Computed values

| Formula | Symmetry | Method | Remark | Magnetic moment per atom [μ_B/atom] |
|---|---|---|---|---|
| Mn3In3F11 | P1 | r²SCAN+U | the magnetic order is undecided | 0.3 |
| B2 PdBe | - | r2SCAN | - | 0.0 |
| ZrTi2Si | P4_2/n | r2SCAN | - | 0.0 |
| ZrGe2N4 | Pm | r2SCAN | - | 0.0 |
| Mn2IrSi | I-4m2 | r2SCAN | - | 0.0 |
| Cu2Te | Fm-3m | r²SCAN+rVV10 | - | 0.0 |
| MnSe | P4/nmm | r2SCAN | - | 0.0 |
| SnVF4 | C2/c | r²SCAN+U+rVV10 | the magnetic order is undecided | 0.5 |
| Tl4SnS4 | C2/m | r²SCAN+rVV10 | - | 0.0 |
| BiNi2AlO6 | Pbcm | r²SCAN+U+rVV10 | - | 0.0 |
| CdTeO2F2 | I4_1md | r²SCANh | - | 0.0 |
| Y3MgSn2 | P-31m | r2SCAN | - | 0.2 |
| LaCu5Si | Pnma | r2SCAN | - | 0.0 |
| ZrTa2O6 | P21/c | r2SCAN | - | 0.0 |
| LiCa3RuO6 | R-3c | HSE06 | - | 0.0 |
| La5Ti4RuO18 | R3 | r²SCANh | - | 0.0 |